Computed values

| Formula | Space group | Case | Functional | Remark | Result |
|---|---|---|---|---|---|
| a-Al2O3-coated a-InGaZn4O7 | - | O atom (bonded to 2 Al at 1.79 to 1.81 Å and 1 Zn at 1.92 Å; bonded to the added Zn; 5.2 Å into the amorphous Al2O3 from the interface) at Zn on Al's site (charge -1; 5.2 Å into the amorphous Al2O3 from the interface) in a stack | r2SCAN ΔSCF on HSE06 geometries | atoms' shifts narrowly missed their lab check; one small model of the interface | O 1s core-electron binding energy shift (ΔCEBE), zeroed at the interior average of the amorphous Al2O3 film without the defect -0.69 eV |
| a-In–Ga–Zn–O with cation ratio In:Ga:Zn = 10:1:1 | - | O atom (neighbours In at 2.09 Å (which has 5 O), In at 2.22 Å (6 O), In at 2.24 Å (6 O), In at 2.25 Å (6 O)), quenched sample no. 5, free of defects | LAK ΔSCF on r2SCAN geometries | not checked against measurements; a learned potential made the glass | O 1s core-level binding energy shift relative to the O average in the defect-free film 0.12 eV |
| amorphous Al2O3 on amorphous SiO2 | - | O atom (bonded to 1 Si at 1.63 Å and 2 Al at 1.84 to 2.15 Å; 2.7 Å from the defect's centre; 0.3 Å into the amorphous SiO2 from the interface) at an O vacancy with added 2 H (charge 0; 1.3 Å into the amorphous Al2O3 from the interface) in a stack | r2SCAN ΔSCF on HSE06 geometries | atoms' shifts narrowly missed their lab check; one small model of the interface | O 1s core-level shift (CLS) referenced to the same atom in the defect-free cell -0.29 eV |
| SiO2 on strain-free, (001)-oriented Si0.25Ge0.75 | - | O atom (bonded to 2 Si at 1.61 Å with an angle of 135°; 3.5 Å from the defect's centre; 2.2 Å into the amorphous SiO2 from the interface) at a Ge dangling bond (backed by two Ge and one Si) with added F (charge 0; 0.2 Å into the amorphous SiO2 from the interface) in a stack | r2SCAN ΔSCF on HSE06 geometries | atoms' shifts narrowly missed their lab check; one small model of the interface; the alloy is an ordered stand-in | O 1s core-level shift (CLS) referenced to the same atom in the defect-free cell -0.10 eV |
| monoclinic HfO2 | P21/c | Mg on Hf's site next to Mg on Hf's site, charge -2, atom: O with 1 O at 1.49 Å, 1 Mg at 2.04 Å and 1 Hf at 2.20 Å, 2.0 Å from the defect | r2SCAN ΔSCF | such values missed their lab check | O 1s BE shift referenced to the same crystallographic site in the pristine host 1.76 eV; O 1s binding energy minus its site-averaged value in the defect-free lattice 1.52 eV; initial-state component of the oxygen 1s XPS chemical shift, referenced to the same crystallographic site in the defect-free host 1.60 eV; screening contribution to the O 1s binding-energy shift with respect to the corresponding site in the pristine crystal 0.16 eV |
| HfO2 on (001)-oriented Si | - | O atom (bonded to 2 Si at 1.64 to 1.74 Å with an angle of 148°; 1.7 Å from the defect's centre; 0.2 Å into the amorphous HfO2 from the interface) at a Si dangling bond (backed by two Si and one O) (charge -1; 0.1 Å into the Si from the interface) in a stack | HSE06 ΔSCF | atoms' shifts narrowly missed their lab check; one small model of the interface | O 1s core-electron binding energy shift (ΔCEBE), zeroed at the interior average of the amorphous HfO2 film without the defect 0.08 eV |
| NH2/H-terminated Si(100)-(2×1) (one of each per dimer, all NH2 on the same side of the dimer row) | - | O atom (in CH2O2; bonded to H and C) of reacted HCOOH (inserted into a surface Si-Si bond), surface coverage 0.85 nm⁻² | HSE06 ΔSCF on r2SCAN+rVV10 geometries | not checked against measurements; other products may be lower | O 1s BE shift (ref. O bound to H and C in HCOOH gas) -3.94 eV |
| Si0.5Ge0.5(100)-(2×1) with the dangling bond of every dimer atom saturated by one Cl | - | O atom (in O3Ru; bonded to Ru) of reacted RuO4 (split into O2Ru (on Ge and Si), O (on Ge and Si) and O (on Si)), surface coverage 0.82 nm⁻² | HSE06 ΔSCF on r2SCAN+rVV10 geometries | not checked against measurements; one random arrangement of the alloy; other products may be lower; less sure, as electrons probably drifted into a level that the hole pulls down | chemical shift ΔE_b of the oxygen 1s binding energy relative to oxygen bonded to ruthenium in RuO4 vapour -3.29 eV |
| hydroxylated (001) surface of monoclinic ZrO2 with 7.5 bridging OH groups per nm² | - | O atom (in C9H21O3Ti; bonded to C and Ti; one of 2 alike) of the adsorbed product of the step O-H* + Ti(OiPr)4 → O-Ti(OiPr)3* + iPrOH, surface coverage 0.93 nm⁻² | HSE06 ΔSCF on r2SCAN+rVV10 geometries | not checked against measurements; the product may have lower forms | ΔE_B(O 1s) relative to O bonded to C and Ti in the free TTIP molecule -0.53 eV |
| amorphous oxide of In and Zn in the atomic ratio 5:1 | - | O atom (of a hydroxyl; neighbours Zn at 1.97 Å (which has 5 O), In at 2.18 Å (5 O); H at 0.974 Å; 0.97 Å from the defect) at interstitial H (charge -1; as a hydroxyl; nearest metals Zn at 2.5 Å, In at 2.6 Å, In at 2.6 Å, In at 2.7 Å and In at 3.1 Å) | r2SCAN ΔSCF | a learned potential made the glass; it may ionize in a larger cell; metals trap two of the electrons, and in HSE06 such forms are almost never as stable as charge +1; includes a lasting rearrangement of the glass; without the cell's charged background, about 0.2 eV higher per unit of positive charge | O 1s core-level binding energy shift relative to the O average in the defect-free film 0.72 eV |
| amorphous oxide of In and Zn in the atomic ratio 1:3 | - | O atom (of a hydroxyl; neighbours Zn at 2.00 Å (which has 4 O), Zn at 2.01 Å (4 O), Zn at 2.07 Å (5 O); H at 0.968 Å; 0.97 Å from the defect) at an O vacancy holding two H (charge +2; as one H on metal and a hydroxyl; the missing O was bonded to 3 In and 1 Zn; nearest metals Zn at 1.7 Å, In at 2.0 Å, In at 2.6 Å, In at 3.0 Å and In at 3.6 Å) | LAK ΔSCF on r2SCAN geometries | a learned potential made the glass; without the cell's charged background, about 0.2 eV higher per unit of positive charge | O 1s core-level binding energy shift relative to the O average in the defect-free film 2.25 eV |
| cubic Y2O3 | - | aluminum–zirconium defect pair (Al_Y–Zr_Y), charge -1, on the Y site with 6 O at 2.25 to 2.33 Å, atom: O with 1 Al at 1.86 Å, 1 Zr at 2.23 Å and 2 Y at 2.34 to 2.45 Å, 1.9 Å from the defect | PBEsol ΔSCF on r2SCAN geometries | such values missed their lab check | E_B(O 1s) − E_B(O 1s, perfect crystal) 0.11 eV |
| amorphous oxide of In and Ga in the atomic ratio 1:1 | - | O atom (neighbours In at 2.02 Å (which has 5 O), In at 2.08 Å (6 O), In at 2.09 Å (5 O)), quenched sample no. 6, free of defects | HSE06 ΔSCF on r2SCAN geometries | not checked against measurements; a learned potential made the glass | O 1s core-level binding energy shift relative to the O average in the defect-free film 0.05 eV |
| amorphous oxide of Ga and Zn in the atomic ratio 1:1 | - | O atom (neighbours Ga at 1.82 Å (which has 4 O), Ga at 1.83 Å (4 O), Zn at 2.05 Å (3 O); 2.93 Å from the defect) at an O vacancy holding two H (charge 0; as two H on metals; the missing O was bonded to 2 Ga and 1 Zn; nearest metals Ga at 1.7 Å, Ga at 2.0 Å, Zn at 2.4 Å, Zn at 3.0 Å and Zn at 3.3 Å) | r2SCAN ΔSCF | not checked against measurements; a learned potential made the glass | O 1s core-level binding energy shift relative to the O average in the defect-free film 0.35 eV |
| rhombohedral LaAlO3 | R-3c | Ti on Al's site, charge +1, atom: O with 1 Al at 1.91 Å, 1 Ti at 1.94 Å and 4 La at 2.53 to 2.94 Å, 1.9 Å from the defect | HSE06 ΔSCF on r2SCAN geometries | such values missed their lab check | E_B(O 1s) − E_B(O 1s, perfect crystal) 0.37 eV |
| bare β-Si3N4(0001) | - | O atom (in C5MoO5; bonded to C; one of 3 alike) of reacted Mo(CO)6 (split into C5MoO5 (on N and Si) and CO (on N and Si)), coverage 0.67 per nm² | HSE06 ΔSCF on r2SCAN+rVV10 geometries | not checked against measurements; the surface is metastable, as it has a lower form; other products may be lower | shift in O 1s binding energy from O bonded to C in gaseous hexacarbonylmolybdenum -1.38 eV |
| bare (0001)-oriented slab of hexagonal La2O3 | - | O atom (bonded to H and C, and to La of the surface) of intact adsorbed acetic acid, surface coverage 0.83 nm⁻² | r2SCAN ΔSCF on r2SCAN+rVV10 geometries | not checked against measurements; at best metastable, as a reacted form is lower; a little less sure, as it converged slowly | O 1s BE shift (ref. O bound to H and C in AcOH gas) -3.19 eV; final-state effect on the O 1s CLS relative to gaseous AcOH (O bonded to H and C) -1.90 eV |
| clean (101) face of TiO2 in the anatase structure | - | O atom (bonded to H and C; donating an H bond to O) of intact adsorbed hexafluoroacetylacetone (enol), surface coverage 0.86 nm⁻² | HSE06 ΔSCF on r2SCAN+rVV10 geometries | not checked against measurements; at best metastable, as a reacted form is lower | O 1s CLS relative to the O bonded to H and C in gas-phase hexafluoroacetylacetone (Hhfac) -2.07 eV |
| amorphous In-Ga-Zn oxide (In:Ga:Zn = 1:2:1) | - | O atom (neighbours Zn at 1.92 Å (which has 4 O), Ga at 1.99 Å (5 O), Ga at 2.09 Å (6 O), In at 2.18 Å (6 O)), defect-free, quenched sample 8 | r2SCAN ΔSCF | not checked against measurements; a learned potential made the glass | O 1s core-level binding energy shift relative to the O average in the defect-free film -0.27 eV |
| orthorhombic Hf0.5Zr0.5O2(100) on amorphous SiO2 | - | O atom (bonded to 2 Si at 1.59 Å with an angle of 145°; 4.7 Å from the defect's centre; 5.8 Å into the amorphous SiO2 from the other interface) at an O vacancy (charge 0; 3.0 Å into the amorphous SiO2 from the interface) in a stack | r2SCAN ΔSCF on HSE06 geometries | atoms' shifts narrowly missed their lab check; one small model of the interface; the alloy is an ordered stand-in; includes this model's interface dipole | O 1s XPS shift relative to the mean line of pristine orthorhombic Hf0.5Zr0.5O2 1.73 eV |
| O4 Si1 Zr1 | #141 | aluminum–vacancy defect pair (Al_Si–V_O), charge +1, atom: O with 1 Al at 1.72 Å and 2 Zr at 2.04 to 2.28 Å, 1.7 Å from the defect | r2SCAN ΔSCF | such values missed their lab check | E_B(O 1s) − E_B(O 1s, perfect crystal) -0.84 eV; initial-state O 1s binding-energy shift with respect to the pristine crystal -0.63 eV; core-hole screening component of the oxygen 1s XPS chemical shift vs. the defect-free crystal -0.21 eV |
| a-HfO2-coated a-InGaZnO4 | - | O atom (bonded to 1 H at 0.96 Å, 1 Zn at 2.15 Å and 2 In at 2.24 to 2.35 Å; bonded to the added H; 4.9 Å into the amorphous InGaZnO4 from the interface) at a Ga vacancy with added 2 H (charge -1; 4.0 Å into the amorphous InGaZnO4 from the interface) in a stack | HSE06 ΔSCF | atoms' shifts narrowly missed their lab check; one small model of the interface; includes a wider rearrangement of the stack; the passivant doesn't stay bonded at the defect | O 1s core-electron binding energy shift (ΔCEBE), zeroed at the interior average of the amorphous InGaZnO4 film without the defect 1.74 eV |
| amorphous oxide of In and Zn in the atomic ratio 1:2 | - | O atom (neighbours In at 2.10 Å (which has 6 O), In at 2.16 Å (5 O), In at 2.17 Å (6 O); 3.9 Å from the defect) at an O vacancy holding one H (charge -1; as H on metal; the missing O was bonded to 1 In and 3 Zn; nearest metals Zn at 1.9 Å, Zn at 2.1 Å, In at 2.3 Å, Zn at 2.4 Å and Zn at 2.8 Å) | HSE06 ΔSCF on r2SCAN geometries | not checked against measurements; a learned potential made the glass; it may ionize in a larger cell; metals trap two of the electrons, and in HSE06 such forms are almost never as stable as charge +1; without the cell's charged background, about 0.2 eV higher per unit of positive charge | O 1s core-level binding energy shift relative to the O average in the defect-free film -0.54 eV |
| SiO2 on InGaZnO4 (both amorphous, model 2) | - | O atom (bonded to 1 Zn at 1.90 Å, 1 Mg at 1.96 Å and 1 In at 2.07 Å; bonded to the added Mg; 2.1 Å into the amorphous InGaZnO4 from the interface) at Mg on Ga's site with added H (charge 0; 3.3 Å into the amorphous InGaZnO4 from the interface) in a stack | HSE06 ΔSCF | atoms' shifts narrowly missed their lab check; one small model of the interface | O 1s core-level shift (CLS) referenced to the same atom in the defect-free cell -0.63 eV |